First-principles data

SrO₂ (C2) | r²SCAN | density 4.35 g/cm³ | cohesive energy 4.35 eV/atom [measured: SrO2 (tetragonal, I4/mmm): density = 4.78 g/cm³ (298 K)]
BaCuRuO₅ (P4₂/mmc) | r²SCAN | volume 15 Å³ per atom
BiCu₃SnS₄ (P1) | r2SCAN+rVV10 | energy above competing phases 38 meV/atom | cohesive energy 3.76 eV/atom
SrSnGeO₅ (C2/c) | r²SCAN | volume 14 Å³ per atom
Ba₂NiThO₆ (Fm3̄m), compare: mixture | LDA | calculated band gap in LDA 1.36 eV
Ca₂Mg₂Cd₂NiO₇ (R3̄m) | r²SCAN | density 5.39 g/cm³ | energy above competing phases 96 meV/atom | cohesive energy 4.66 eV/atom
WNi₃ (I4/mmm) | r²SCAN | volume 12 Å³ per atom
W3Sn2 (Pmma) | r²SCAN | volume 23 Å³ per atom
MgZnMo2N4 (R3m) | r²SCAN | density 6.95 g/cm³ | energy above competing phases 25 meV/atom | cohesive energy 4.93 eV/atom
BiVO4 (C2) | r²SCAN | bulk modulus 23 GPa [measured: BiVO4 (C2/c): bulk modulus = 150 GPa]
β-quartz-type AlPO₄(112̄4) surface | r²SCAN | surface energy 1.3 J/m²
BP₃O₆N₂ (C2) | r2SCAN+rVV10 | bulk modulus 53 GPa
BaGdO (P4/nmm) | r²SCAN | largest atomic moment 6.92 μB | magnetisation 0.00 T | size of the spin polarisation at Fermi level 0.00 % | lead of parallel spins over the best other order -16 meV per magnetic atom
BaSrY₂S₅ (Pnnm) | r²SCAN | density 3.93 g/cm³ | energy above competing phases 28 meV/atom | cohesive energy 5.44 eV/atom
perovskite YTiO₃ (Pnma), double counting: following, bands: pbesol, kelvin: 600 | PBEsol+DMFT at 600 K, paramagnetic | gap of the paramagnet by DMFT 0.7 eV | paramagnet's largest lasting local moment along one axis by DMFT 0.91 μB | largest instantaneous local moment along one axis by DMFT 1.32 μB [measured: YTiO3 (orthorhombic perovskite, Pnma): band gap = 1.0 eV (Mott gap)]
hollandite TiO2 (I4/m) | r²SCAN | bulk modulus 110 GPa [measured: TiO2 (rutile, P42/mnm): bulk modulus = 210 GPa]
CdNiRhO₄ (Imma) | r2SCAN+U | formation energy -1.2 eV per atom
LiMn2O4 (P4332), u: 4.0, double counting: following, bands: pbesol, kelvin: 600 | PBEsol+DMFT at 600 K with U = 4 eV | magnetic ions' share of the states at the poorer edge of the gap by DMFT, taken as 0 if there is no gap or a wide band sets it 12 %
hexagonal FeGe | r²SCAN | shear modulus 65 GPa | Young's modulus 165 GPa
Sr₃Pt₃H₈ (P4/mmm) | a learned potential, on a structure that the potential relaxed and DFT didn't | volume by a learned potential, on a structure that it relaxed and DFT didn't 11.67 Å³ per atom | formation energy by a learned potential, on a structure that it relaxed and DFT didn't -0.530 eV per atom | energy above rivals by a learned potential, on a structure that it relaxed and DFT didn't 80 meV per atom
CrRuO₄ (P2₁/c) | r²SCAN | formation energy -1.7 eV per atom
Cu5SeS4 (C2/m) | r2SCAN+rVV10 | volume 17 Å³ per atom
YAlO₃ (Cmcm) | r²SCAN | net magnetic moment 0.0 μB per atom
NbO₂ (Pnma) | r²SCAN | largest atomic moment 0.46 μB | magnetisation 0.31 T | size of the spin polarisation at Fermi level 100 % | lead of parallel spins over the best other order 12.8 meV per magnetic atom